formula	space group	functional	remark	magnetization M [μB per atom]
Cu₄BiP₁₀	R3m	DFT (r2SCAN)	-	0.00
Bi₄TeS₂	R3̄m	r2SCAN+D4	-	0.00
TiW	Pm3̄m	DFT (r2SCAN)	-	0.00
BaSrCeZrO₆	P2₁	DFT (r2SCAN)	-	0.00
Fe8Si	I4/mmm	DFT (r2SCAN)	-	2.26
Li₂CaSiO₄	I4̄2m	DFT (r2SCAN)	-	0.00
Ag₅Au₄Zn₂	P1̄	DFT (r2SCAN)	-	0.00
Sc₂(SO₄)₃	R3̄c	hybrid DFT (HSE06)	-	0.00
Ba₃Ti₃O₈	C2/m	DFT (r2SCAN)	the magnetic order is undecided	0.14
SrO₂	I4/mmm	r2SCAN+rVV10	-	0.00
Bi2Ga4O9	Pbam	DFT (r2SCAN)	-	0.00
ordered Ga₀.₂₅Al₀.₇₅N	Pm	hybrid DFT (HSE06)	-	0.00